Computed values

## transition state of the gas-phase oxidative addition MoHCp(CO)2 + H2O → MoH2Cp(OH)(CO)2, on the singlet potential energy surface
ωB97X-D3(BJ) results
O···H separation in the bond undergoing cleavage: 1.49 Å
MBO of the breaking O–H bond: 0.26
r(Mo–O) for the bond being formed: 2.15 Å
Mayer bond order between the bond-forming Mo and O atoms: 0.60
r(Mo–H) for the bond being formed: 1.72 Å
Mayer bond order between the bond-forming Mo and H atoms: 0.57

## the aqueous equilibrium [TaO(OH)4(H2O)]⁻ + C6H5NO2 ⇌ [TaO(C6H4NO2)(OH)3]⁻ + 2 H2O, ligand, in any protonation state: picolinate
ωB97M-V/SMD//B3LYP-D4 with 12 explicit outer waters results
remark: not checked against measurements, and ωB97M-V/SMD's mean absolute error on binding constants is 2.5 log units
log K value for the reaction at 25 °C: 6.0
standard Gibbs free energy change for the reaction at 25 °C: -34.0 kJ mol⁻¹

## HfO2 [Pca21, orthorhombic], Sc_Hf-Ti_Hf pair, charge 0, spin 1/2, about C1 symmetry, nucleus: O with 1 Ti at 2.03 Å, 1 Hf at 2.30 Å and 1 Sc at 2.38 Å, with the most spin
HSE06 results
remark: a lower, rearranged state exists; the electron may be partly the host's own
spin-up minus spin-down p occupation in the atom's PAW sphere: 0.676 electrons

## the reaction (CH3)2NNH2* → N(CH3)2* + NH2* on Rh(111) precovered with 1.9 (MeCp) per nm², 1.57 nm² cell
RPBE//rev-vdW-DF2 results
remark: the reactant is unbound in this method, so this means little
forward barrier Ea,fwd, referenced to the adsorbed reactant: 0.52 eV

## elementary reaction ZrI4(ads) + AlH2(ads) → AlH2I(ads) + ZrI3(ads) on the Al-terminated (110) surface of ZrAl3 (D0_23)
rev-vdW-DF2 results
Zr-I bond length in the transition state (breaking bond): 3.77 Å
transition-state I–Al distance for the bond being formed: 2.83 Å
rigid-slab imaginary frequency at the first-order saddle point, given as a positive number: 30 cm-1
net charge on the adsorbate at the saddle point (Bader partitioning): -1.83 e
zero-point energy correction to the forward activation energy: -0.02 eV

## anatase TiO2 with 1 Zn for Ti and 1 W for Ti in 16 formula units, lowest arrangement found, stress-free, space group Pmm2, the ideal anatase cell's axes a ≤ b, single domain at 0 K and fixed strain
r2SCAN+rVV10 with PBEsol's Born charges and ε∞ results
remark: this method missed its lab check
avg. static dielectric constant κ: 47.4
static κ along the a axis: 68.6
b-axis static dielectric constant: 48.9
static dielectric constant along c: 24.8

## OH-terminated α-Al2O3(1-102) with 4.1 terminal OH nm⁻² and 4.1 bridging OH nm⁻², band of the O-H stretch of OH bonded to three Al (one mode per cell) at the reacting site after the step O-H* + HfCl4 → O-HfCl3* + HCl, 1.2 nm² per periodic cell
PBEsol results
remark: the product may have lower forms
bond length averaged over the stretching bonds: 0.975 Å

## amorphous In-Ga-Zn-O (In:Ga:Zn = 2:1:2), Ga atom (bonded to 4 O; 3.43 Å from the defect) at an O vacancy with one H 2.2 Å away (charge -1; as H on metal; the missing O was bonded to 2 In and 1 Zn; the metals nearest to the vacant site are Zn at 1.7 Å, In at 2.0 Å, In at 2.4 Å, Zn at 2.9 Å and Ga at 3.5 Å)
r²SCAN results
remark: such values missed their lab check; a learned potential made the glass; metals trap two of the electrons, and in HSE06 such forms are almost never as stable as charge +1
quadrupole interaction constant C_Q of the ⁷¹Ga nucleus: 14.9 MHz
asymmetry ηQ of the quadrupole coupling tensor: 0.80

## P at the coincidence interface of Ru(0001) with two sheets of graphene, most stable site, one solute atom per 0.82 nm², matched at 13:16 surface cells, rotated by 13.9°, graphene strained by -1% and -1%
r2SCAN+rVV10 results
remark: an idealized interface, with no sites tried inside the graphene
smallest P-Ru spacing around the P solute: 2.41 Å
smallest P-C spacing around the P solute: 3.24 Å
Bader charge of the P solute: -0.34 e
Hirshfeld magnetic moment of the phosphorus solute: 0.00 μB
V_Voronoi of the P solute: 14.5 Å^3

## the gas-phase dissociative ionization e⁻ + NbCl5(OH2) → NbCl5⁺ + H2O + 2 e⁻
CCSD(T)//ωB97X-D3(BJ) results
remark: not checked against measurements
thermochemical reaction threshold ΔE(0 K): 10.87 eV

## non-crystalline In-Zn oxide of metal composition In:Zn = 2:1, hydroxyl's H at interstitial H (charge -1; with two electrons trapped on metals)
HSE06 on r2SCAN geometries results
remark: such values missed their lab check, which had only other elements; a learned potential made the glass; most sites may ionize in a larger cell; some sites aren't minima in HSE06; most sites include a lasting rearrangement of the glass; most sites are probably less stable than at charge +1
avg. absolute ²H QCC (C_Q, 33 sites): 0.250 MHz
smallest absolute ²H quadrupole coupling constant C_Q among 33 sites: 0.197 MHz
highest absolute value of C_Q(²H) across 33 sites: 0.309 MHz
1σ spread in the magnitude of C_Q(²H) across 33 sites: 0.028 MHz
average of abs(C_Q) for hydrogen-2 over the 6 sites where the O it is bound to is bonded to 2 In: 0.251 MHz
magnitude of the ²H NQCC C_Q, 7-site average for O–H groups bound through O to 2 In and 1 Zn: 0.249 MHz

## F diffusion along the Σ7 (321)[-111] symmetric tilt grain boundary in bcc Mo
RPBE results
remark: the same calculation in r2SCAN missed its lab check
diffusion barrier of interstitial F along [-111]: 0.41 eV
diffusion barrier of interstitial F along [1-45]: 2.39 eV

## Hf_Ni in FM Ni(100) (site depth 3.4 Å)
RPBE on rescaled rev-vdW-DF2 geometries results
remark: the same calculation in rev-vdW-DF2 missed its lab check on pure metals
substitution energy ΔE_sub (Hf source: solid Hf, Ni sink: bulk ferromagnetic Ni): -1.14 eV
E_segr from a like site at 5.2 Å depth to this site (negative if exothermic): 0.01 eV

## reaction AlH(CH3)2* + NiCl2* → AlH(CH3)2Cl* + NiCl* on the Al-terminated NiAl(100) surface
optB88-vdW//rev-vdW-DF2 results
remark: this method puts whole depositions too far uphill; a bond is so stretched that an adsorbate may be little more than its pieces
ΔrE for separately adsorbed species: -0.05 eV

## H adsorbed on clean GaAs(110), coverage 3.0 nm⁻², 1.35 nm² slab cell
r2SCAN+rVV10 results
remark: from a provisional projection
⟨ICOHP⟩ of intact As–Ga back bonds, before modification, surface As sites taking up 1 added H: -5.25 eV
mean ICOHP of the intact As–Ga back bonds after modification, for surface As bonded to 1 added H: -4.87 eV

## amorphous hydrogenated silicon carbonitride (a-SiCN:H) containing 21 at.% hydrogen (Si46N32C26H28 model), reaction Si-C + H2 → Si-H + H-C of one molecule with one Si-C bond, local environment of one typical 1.96 Å bond: 3 N and 1 C around the attacked Si, 4 Si around the leaving C, whose remaining bonds make 111°, 122° and 127° with that bond
transition-state theory on r2SCAN+rVV10 results
remark: not checked against measurements; the glass is a bond-switching model; other bonds change too; this glass's gap and easiest reactions may be those of defects; may be several orders of magnitude too high; no tunnelling or back reaction
decadic logarithm of the rate coefficient in s⁻¹ for a molecule in the site neighbouring the bond at 25 °C: -28.5
common logarithm of the rate per bond in s⁻¹ at sorption equilibrium with 1 bar of gas at 25 °C: -36.8